ZrPt2Se6 (C2/m), +1.2% biaxial strain in the (001) plane; GW (G₀W₀@HSE06); theoretical lowest direct bandgap 1.350 eV
Al1 C2 Sn1 Ti4 (P-6m2); LAK; mean density of states in a window of roughly ±0.2 eV centred on EF 0.339 states/eV per atom
Ag1 Gd1 O1 Se1 (P4/nmm); HSE06; theoretical energy gap 1.9 eV
Cu7Pb (Fm-3m); r²SCAN+SOC; atomic volume 13 Å³ per atom
Al2 In3 N7 Sc2 (I4mm); PET-OMat-S (machine-learned potential); atomic volume 11 Å³ per atom
C1 O1 S1 (R3m), pressure: 8 GPa; HSE06+D3; atomic volume 15 Å³ per atom
ordered Ba0.5Sr0.5Tl2Se2 (P2/m), cell parameters taken from BaSrTl4S4; r²SCAN+rVV10; theoretical energy gap 1.4 eV
Mn3 Os1 Si4 Y2 (P-4m2); PBEsol; net magnetization 0.6 μB per atom